DFT results

We ran hybrid DFT (HSE06) on BaHgO2 (space group P63/mmc) and found that its formation energy is -1.66 eV atom⁻¹.
We ran DFT (r2SCAN) on LaNI (space group C2/m) and found that its formation energy is -1.55 eV atom⁻¹.